| Crystal | Case | Functional | Remark | Core-level Ru 3d5/2 binding-energy shift (relative to the substrate's own line) [eV] | Final-state (screening) part of the Ru 3d5/2 shift (relative to the substrate's own line) [eV] |
|---|---|---|---|---|---|
| pristine RuAl(110) | Ru atom (bonded to 10 C) of intact adsorbed RuCp2, coverage 1.00 per nm² | r2SCAN ΔSCF on r2SCAN+rVV10 geometries | its lab check passed, but had no case like this; at best metastable, as a reacted form is lower; a charge-transfer final state, so the main line may lie higher; less sure for a transition metal in a compound | 1.81 | 1.03 |